crystal & symmetry & case & functional & remark & result \\
\hline
cubic Y2O3 & Ia-3 & Al on Y's site next to interstitial H, charge 0, spin 1/2, on the Y site with 6 O at a mean 2.28 Å, about C1 symmetry, nucleus: O with 4 Y at 2.27 to 2.28 Å and 1 H at 2.59 Å, 2.59 Å from the atom with the most spin & HSE & this charge is never the stable one & oxygen-17 hyperfine interaction tensor eigenvalue closest to zero -5.88 MHz; intermediate-magnitude principal value of the ¹⁷O hyperfine tensor -6.05 MHz; largest-magnitude principal value of the ¹⁷O hyperfine tensor -25.3 MHz; core-polarization contribution to the ¹⁷O isotropic hyperfine coupling constant 5.26 MHz \\
surface reaction Si(CH$_3$)$_2$(OC(CH$_3$)(CHC(CH$_3$)(O)))(ads) → Si(CH$_3$)(OC(CH$_3$)(CHC(CH$_3$)(O)))(ads) + CH$_3$(ads) on Cu(111) & - & - & optB88-vdW//rev-vdW-DF2 & not checked against measurements & ΔE$_r$ (each adsorbed species calculated separately) 0.96 eV \\
α-quartz silica & - & C$_{\mathrm{Si}}$–Ge$_{\mathrm{Si}}$ center, net spin 0 μB at charge 0 and 1 μB at charge -1 & r2SCAN + one-dimensional multiphonon theory with HSE06 coupling & one charge is never the lowest (negative U); one vibration describes it poorly; from an extrapolated curve; such values missed their lab check badly, and real capture can be far faster & direct multiphonon electron capture cross-section at 300 K, charge state 0 2.7e-18 cm² \\
amorphous mixed oxide of indium, gallium and zinc in the atomic proportions 3:1:2 & - & In atom (bonded to 5 O; 3.92 Å from the defect) at an O vacancy holding two H (charge +2; as one H on metal and a hydroxyl; the missing O was bonded to 4 In; nearest metals In at 2.1 Å, In at 2.3 Å, In at 2.3 Å, In at 2.6 Å and Ga at 3.5 Å) & r²SCAN & not checked against measurements; a learned potential made the glass; without the cell's charged background, about 0.2 eV higher per unit of positive charge; with the core hole its sign may differ & In 1s binding energy shift in the initial-state approximation, relative to the In mean in the pristine film 0.21 eV; initial-state In 1s core-level shift (CLS) from the same atom's binding energy in the pristine structure 0.22 eV \\
reaction Rh(Me-amd)(CO)$_2$* → Rh(CH$_3$NC(CH$_3$)NCH$_2$)(CO)$_2$* + H* on Rh(111) precovered with 23.5 B per nm² & - & 1.57 nm² cell, Me-amd: N,N'-dimethylacetamidinate & optB88-vdW//rev-vdW-DF2 & this method puts whole depositions too far uphill; the surface itself rearranges; an adsorbed state may be short-lived; the layer rearranges into a lower form than its reference; the layer has a lower arrangement that the search missed; the search may have missed a lower arrangement of the layer & ΔE$_r$ (each adsorbed species calculated separately) -1.20 eV \\
first transition structure for solution-phase (water) oxidation of the Al–As linkage of Al(OH)$_2$(H$_2$O)–AsH$_2$, a cluster model of AlAs, by H$_2$O$_2$ & - & 3 further explicit waters, etchant at 1 mol/L, multistep oxidation; at this point: Al-O forms & B3LYP-D4/C-PCM & - & d(Al–As) for the bond to the leaving group 2.459 Å; imag. freq. (abs. value) 58 cm^-1; r(Al–O, forming) 2.735 Å; angle between the forming bond and the leaving-group bond 82 ° \\
hydroxyl-terminated α-Al$_2$O$_3$(0001) at a bridging OH coverage of 15.3 nm⁻² & - & Si atom (in a molecule with no bond to the surface; bonded to N and 3 C; one of 2 alike) of intact adsorbed SiMe3(NHSiMe3), coverage 0.73 per nm² & HSE06 ΔSCF on r2SCAN+rVV10 geometries & not checked against measurements & Si 2p3/2 XPS binding-energy shift relative to Si bonded to N and 3 C in SiMe3(NHSiMe3) vapour -0.96 eV \\
o-hafnium oxide & Pca2$_1$, orthorhombic & N$_{\mathrm{O}}$–Ti$_{\mathrm{Hf}}$ center, charge +3, at a 3-fold site of O, C1 symmetry, local vibrational mode: the only one & r²SCAN & its lab check passed, but had no case like this; the structure may be metastable in r2SCAN & harm. freq. 941 cm^-1; localised-mode wavenumber in the harmonic approximation for ¹⁵N rather than ¹⁴N on the defect's N site 922 cm^-1 \\
polar orthorhombic (Pca21) Hf0.5Zr0.5O2 with Ge on 6.25% of the cation sites and Ce on 6.25% of the cation sites & - & stress-free, one quasi-random Hf14Zr14Ge2Ce2O64 cell, single domain, axis 1 the long one and 3 along the polarization as counted from fluorite & DFT-LDA & not checked against measurements & elastic stiffness coefficient c11 (Voigt notation) 344 GPa; elastic stiffness coefficient c22 (Voigt notation) 383 GPa; elastic stiffness coefficient c33 (Voigt notation) 379 GPa; elastic stiffness coefficient c23 (Voigt notation) 140 GPa; elastic stiffness coefficient c13 (Voigt notation) 124 GPa; elastic stiffness coefficient c12 (Voigt notation) 142 GPa \\
uncoated beta-Ga$_2$O$_3$(010) & - & ordered monolayer of the thiol C10H5F17S (R-SH → RS* + H*, R = 1H,1H,2H,2H-perfluorodecyl, H* on a surface anion), 2.91 molecules per nm², 2 per cell & r2SCAN+rVV10 on rev-vdW-DF2 geometries & not checked against measurements; the uncoated surface has a lower, rebuilt form & energy change per molecule on reaction of the gas with the uncoated surface (negative if energy is released) -3.39 eV \\
In substituting for one Si atom at a depth of 1.9 Å in Co/Si-terminated CoSi$_2$(110) & - & - & RPBE on rescaled rev-vdW-DF2 geometries & the same calculation in rev-vdW-DF2 missed its lab check on pure metals & substitution energy E$_{sub}$ with InH$_3$ gas minus 3/2 H$_2$ as the In reservoir and solid Si as the Si reservoir 0.27 eV; ΔE$_{seg}$ (this site minus the equivalent site at 3.8 Å depth) 0.02 eV \\
solid Ti(C15H27N2)(C7H7) (C15H27N2 has SMILES CC(C)(C)c1nc(C(C)(C)C)c(C(C)(C)C)[n-]1, C7H7 has SMILES C1=CC=C[CH-]C=C1) & - & molecular crystal, space group P21/c, 4 formula units per primitive cell, hypothetical packing copied from the Zr analogue & rev-vdW-DF2 & this method missed its lab check on differences between like compounds; this functional's sublimation energies depend on the pseudopotentials & electronic energy change on sublimation (no vibrational terms) 127.8 kJ mol⁻¹; Δ$_{sub}$H at 298 K (approximated by static Δ$_{sub}$E − 2RT) 122.9 kJ mol⁻¹; intermolecular cohesive energy (molecules fixed in their crystal conformation) 131.9 kJ mol⁻¹; ΔE$_{relax}$ (isolated molecule, crystal geometry → optimized geometry) -4.1 kJ mol⁻¹ \\
(0001)-oriented wurtzite Zn$_{0.67}$Mg$_{0.33}$O between short-circuited nitrogen-terminated HfN(111) electrodes & - & 8 cation planes thick, ordered alloy with zigzag chains of the rarer cation, rock-salt HfN strained to fit the film, abrupt single-domain model, at the interface that the polarization points away from & r2SCAN+rVV10 & not checked against measurements; an electrode reconstructed & film–electrode spacing, measured from the outermost cations to the first electrode plane 3.05 Å; buckling of the interfacial electrode plane 0.06 Å; net Bader charge on the half of the electrode adjacent to the interface 3.53 e/nm²; average net charge on the film's outermost oxygen atoms from Bader analysis -1.39 e; max. height of film O above the film's terminating cation layer 0.57 Å \\
interstitial Cl near the interface of amorphous Al2O3 on amorphous InGa3Zn2O8 & - & 1.3 Å into the amorphous InGa3Zn2O8 from interface 2, bonded to 1 Ga + 1 In + 1 Zn at charge +1, bonded to 1 Ga + 1 Zn at charge -1 & HSE & one site in one model; the defect moves or rebonds away from this site & total spin magnetic moment (q = +1) 0.00 μB; Cl–In bond length, the shortest bond of the Cl atom, in charge state +1 2.485 Å; partial charge of the chlorine atom from intrinsic atomic orbitals, charge state +1 -0.27 e \\
Si$_2$Cl$_6$ adsorbed on Ni-terminated δ-Ni$_2$Si(100) (axes b < a < c) precovered with 1.9 CH$_2$CHCH$_2$ per nm² & - & 1.05 nm² cell & rev-vdW-DF2 & - & adsorbate net charge from Bader charge analysis -0.09 e; adsorption-induced work function shift Δφ -0.41 eV; wavenumber of the stiffest harmonic adsorbate mode 583 cm^-1 \\
Si(100)-(2×1), with one Cl on each dimer atom & - & C atom (in CH3; bonded to 3 H, and to Si of the surface) of reacted AlHMe2 (split into CH4AlCl (with Cl from the slab, on Cl) and CH3 (on Si)), coverage 0.85 per nm² & r2SCAN ΔSCF on r2SCAN+rVV10 geometries & not checked against measurements; other products may be lower & core-level C 1s binding-energy shift (relative to C bonded to 3 H and Al in gaseous AlHMe2) -0.64 eV; initial-state part of the C 1s shift (relative to C bonded to 3 H and Al in gaseous AlHMe2) 1.46 eV; final-state (screening) part of the C 1s shift (relative to C bonded to 3 H and Al in gaseous AlHMe2) -2.10 eV \\
bare (10$\bar{1}$0) face of AlN & - & reaction SiH2Cl2(g) → SiH2Cl* + Cl* (dissociative adsorption; SiH2Cl goes to the N atom and Cl to the Al atom) at two bonded surface atoms (bare Al and bare N), 1.23 nm² cell & r2SCAN+rVV10 & - & ΔZPE_ads (pre-reaction state) 0.05 eV \\
magnesium oxide (MgO) & Fm$\bar{3}$m, cubic & B$_{\mathrm{Mg}}$–F$_{\mathrm{O}}$ center, charge +1, spin 1/2, about Cs symmetry, nucleus: O with 6 Mg at 2.04 to 2.13 Å, 4.19 Å from the atom with the most spin, mean of 2 alike & r2SCAN on HSE06 geometries & in a test radical the isotropic part was over 25% off the all-electron value & ¹⁷O isotropic hyperfine coupling constant -5.75 MHz; ¹⁷O dipolar hyperfine coupling T (A∥ = a$_{iso}$ + 2T) -0.41 MHz \\
Ge4Se3S & P-1 & Si on Se's site, an ordered alloy, on the 2i site with 3 Ge neighbours at a mean 2.57 Å & HSE & - & nearest-neighbor Si-Ge distance (charge state +4) 2.44 Å; silicon displacement from the lattice site in the +4 charge state 2.05 Å; nearest-neighbor Si-Se distance (charge state +2) 2.42 Å; silicon displacement from the lattice site in the +2 charge state 0.98 Å; nearest-neighbor Si-Ge distance (charge state 0) 2.46 Å; silicon displacement from the lattice site in the 0 charge state 0.19 Å \\
w-GaN with 2.08% P on the anion sublattice & - & stress-free, Ga48PN47 cell & r2SCAN+rVV10 & not checked against measurements & electromechanical coupling coefficient k_t² 1.5 % \\
amorphous mixed oxide of indium, gallium and zinc in the atomic proportions 3:1:1 & - & O atom (bonded to 1 In and 2 Ga; 3.92 Å from the defect) at an O vacancy with one H 3.6 Å away (charge -1; as H on metal; the missing O was bonded to 2 In and 1 Zn; the metals nearest to the vacant site are In at 1.6 Å, In at 2.1 Å, In at 2.2 Å, Zn at 2.6 Å and Zn at 3.1 Å) & LAK on r2SCAN geometries & such values missed their lab check; a learned potential made the glass; it may ionize in a larger cell; metals trap two of the electrons, and in HSE06 such forms are almost never as stable as charge +1 & ¹⁷O QCC (C_Q) 3.04 MHz \\
amorphous In-Ga-Zn oxide (In:Ga:Zn = 1:1:2) & - & Zn atom (bonded to 4 O at 1.88 to 2.12 Å), defect-free, quenched sample 7 & r2SCAN with semicore states & such values missed their lab check; a learned potential made the glass & ⁶⁷Zn C_Q 25.5 MHz \\
β-Si3N4 & P63/m & Ge on Si's site next to Mg on Si's site, charge -1, spin 1/2, about Cs symmetry, nucleus: N with 1 Si at 1.73 Å, 1 Ge at 1.82 Å and 1 Mg at 2.00 Å, with the most spin & DD-PBE0 on HSE06 geometries & the sign means little, as η is near 1 & ¹⁴N quadrupole coupling constant e²qQ/h 4.61 MHz \\
(110)-oriented aluminum with 1.1 × 10¹⁴ chlorine atoms/cm² added to its bare surface & - & recoil ejection of Cl from the surface, kick along the outward normal to the Cl atom, which has 1 Cl-Al bond to the surface and is outermost, 0.90 nm² cell at 0 K, one trajectory after a recoil of 4.867 eV & r2SCAN molecular dynamics & the fragment may still share charge with the slab where its flight was stopped & potential energy change at 111.29 fs 3.97 eV \\